Calculated properties

According to HSE, O on C's site next to Sc on Si's site in 4H-SiC (P63mc) (4H polytype, charge 0, spin 1/2, on the hexagonal site of C and the quasi-cubic site of Si, about C1 symmetry, nucleus: Si with 4 C at 1.87 to 1.89 Å, 2.92 Å from the atom with the most spin) (remark: the isotropic part lacks core polarization) has an isotropic ²⁹Si hyperfine coupling a of -48.6 MHz and an axial ²⁹Si hyperfine coupling b (A∥ = a + 2b) of -3.32 MHz.

According to r2SCAN with HSE06 band edges + a polaron self-interaction correction, Mg on Al's site in rhombohedral LaAlO3 (R-3c) (remark: r2SCAN misplaces the host's 4f levels; the host's gap may be too narrow; this method missed its lab check) has a transition level above valence band (0/-1) of 0.63 eV and a transition level below conduction band (0/-1) of 4.69 eV.

At the HSE level, the F-for-O substitution in amorphous Ga-Zn oxide with 5 Ga to every 1 Zn (O site originally coordinated by three Ga atoms at 1.85, 1.86 and 1.96 Å) (remark: a learned potential made the glass; not checked against measurements; one site in one model; one of its charges may have a lower form; may include the glass's own relaxation; includes a lasting rearrangement of the glass) shows a transition level below conduction band (+1/-1) of -0.35 eV.

At the DD-RSH-CAM level, a Mn(Ga) center in gallium aluminum nitride (GaAl7N8) (Cm) (alloy with ordered site occupancies) shows a distance from the Mn atom to its nearest neighbour, N (charge 0) of 1.92 Å, a displacement of the Mn atom from the lattice site (charge 0) of 0.01 Å, a distance from the Mn atom to its nearest neighbour, N (charge -1) of 2.07 Å and a displacement of the Mn atom from the lattice site (charge -1) of 0.00 Å.

At the r2SCAN molecular dynamics level, the Ga PKA in gallium antimonide (GaSb) (F-43m) (6.91 eV PKA bonded to 4 Sb, 144-atom supercell, 0 K, recoil along [0.34 0.92 -1], 49° from the direction to a bonded neighbor, impact parameter 1.1 Å relative to the Ga atom 4.2 Å ahead, single trajectory) shows a potential energy over the perfect crystal's (at 58.66 fs) of 3.07 eV, a potential energy over the perfect crystal's (at 88.26 fs) of 4.33 eV, a potential energy over the perfect crystal's (at 130.11 fs) of 5.35 eV, a potential energy over the perfect crystal's (at 197.61 fs) of 6.00 eV, a potential energy over the perfect crystal's (at 295.11 fs) of 5.95 eV and a potential energy over the perfect crystal's (at 437.61 fs) of 5.18 eV.

According to rev-vdW-DF2, an ordered monolayer of the carboxylic acid C7HF5O2 (R-COOH → RCOO* + ½ H2, R = pentafluorophenyl) on bare Cu(100) (remark: this kind of calculation missed its lab check) has a packing density with the lowest energy per molecule (out of 2.63, 3.16 and 3.94) of 3.94 molecules/nm².

At the r²SCAN level, an O atom (bonded to 3 In; 3.38 Å from the defect) at interstitial H (charge -1; as a hydroxyl; nearest metals In at 2.1 Å, In at 2.4 Å, In at 2.4 Å, In at 2.7 Å and In at 2.8 Å) in a-In-Ga-O (cation ratio In:Ga = 2:1) (remark: such values missed their lab check; a learned potential made the glass; the structure isn't a minimum in HSE06; it may ionize in a larger cell; metals trap two of the electrons, and in HSE06 such forms are almost never as stable as charge +1) shows a quadrupole coupling C_Q of ¹⁷O of 4.46 MHz and a field-gradient asymmetry η of 0.24.

At the harmonic transition-state theory on RPBE//rev-vdW-DF2 level, the reaction Al(C2H5)(EtCp)* → Al(C2H5)* + (EtCp)* on Al/Ir-terminated IrAl(110) (remark: an adsorbate's ring lies on the surface, and has nearly left its metal) shows a log10 of the forward rate constant in s⁻¹ (200 °C) of 10.1, a log10 of the forward rate constant in s⁻¹ (300 °C) of 10.8 and a log10 of the forward rate constant in s⁻¹ (400 °C) of 11.2.

According to rev-vdW-DF2, an ordered monolayer of the amine C10H6F17N (R-NH2 → RNH2*, R = 1H,1H,2H,2H-perfluorodecyl) on pristine (10-10) surface of wurtzite ZnO (1.99 molecules/nm², 1 per cell) (remark: this kind of calculation missed its lab check) has a monolayer thickness (from the uncoated surface's top atom to the molecules', not counting H) of 8.9 Å.

At the r²SCAN level, an O atom (bonded to 1 Ga and 1 Zn; to 1 In, 1 Ga and 1 Zn without the defect; 1.43 Å from the defect) at interstitial H (charge -1; as a hydroxyl; nearest metals Zn at 2.4 Å, Ga at 2.5 Å, In at 2.6 Å, Zn at 2.7 Å and Zn at 2.7 Å) in a-InGaZnO (In:Ga:Zn = 1:4:1) (remark: such values missed their lab check; a learned potential made the glass; it may ionize in a larger cell; metals trap two of the electrons, and in HSE06 such forms are almost never as stable as charge +1) shows a quadrupole coupling C_Q of ¹⁷O of -5.98 MHz and a field-gradient asymmetry η of 0.39.

At the G0W0 from r2SCAN + r2SCAN relaxation energies level, a S(O) center in lead zirconium titanium oxide (Pb2ZrTiO6) (R3m) (Wyckoff 9b, coordination shell 1 × Ti and 1 × Zr, mean distance 2.05 Å) (remark: an unsure finite-size correction; the host's gap is unsure; not converged with the cell's size; not checked against measurements) shows a transition level above valence band (+6/0) of 1.24 eV.

According to HSE, interstitial O in galena (PbS) (Fm-3m) has a distance from the O atom to its nearest neighbour, S (charge 0) of 1.63 Å and a distance from the O atom to its nearest neighbour, Pb (charge -2) of 2.30 Å.